hexagonal gallium(III) nitride, pair made of Sn at the Ga position and the N vacancy, net spin moment: 0 μB for charge +2, 1 μB for charge +1 / HSE06 / E(2+/+) - E_VBM: 2.51 eV / E_CBM - E(2+/+): 0.70 eV
a vacancy of Mo in free-standing monolayer MoS2 (2H) under 4% biaxial tension / r2SCAN+rVV10 (remark: the carrier is lower when delocalised; such values missed their lab check) / E(+/0) - E_VBM: -0.39 eV / E_CBM - E(+/0): 1.27 eV / ε(+1/0) vs. vacuum: -6.30 eV